First-principles data

Rb4OTe [Cmcm]; r2SCAN+rVV10; average volume per atom 35 Å^3/atom
Pt5Mn [Cmmm, orthorhombic]; r²SCAN; average volume per atom 15 Å^3/atom
Cs12O3Cl5 [P-62m, hexagonal]; r2SCAN+rVV10; average volume per atom 38 Å^3/atom
LaCu2Sb2O4Se2 [I4/mmm]; r2SCAN+rVV10; average volume per atom 17 Å^3/atom